ZnLa<sub>4</sub>Te<sub>3</sub> (Cmmm, #65) by r2SCAN+rVV10 -> volume 33.0 Å³ per atom
Cu<sub>2</sub>TeSe (R3m, #160) by r2SCAN -> volume 22.4 Å³ per atom
Fe<sub>2</sub>MgSc<sub>3</sub> (P4/mmm, #123) by r2SCAN -> volume 19.3 Å³ per atom
Al<sub>4</sub>NiFe<sub>3</sub> (P4/mmm, #123) by r2SCAN -> volume 12.6 Å³ per atom